{"formula": "B4Cr4FeMn", "sg": "P4/m, no. 83", "case": "+0.75% uniaxial strain parallel to [001]", "xc": "DFT-PBEsol", "net magnetic moment μ [Bohr magnetons per atom]": 0.31}